Task: estimate the LDA result for a sheet of TiP2S6 (R3) (2 layers).
Answer: directionally averaged hole effective mass (harmonic mean) 0.993 m₀